First-principles data

- Ca2Sn2S5 (No. 36): r2SCAN+rVV10 shifted to the HSE06 gap refractive index at long wavelengths 2.47, electronic permittivity 6.12, refractive index at 589 nm 2.77, birefringence at long wavelengths 0.035, birefringence at 589 nm 0.182, onset of direct absorption at 1 per μm 1.98 eV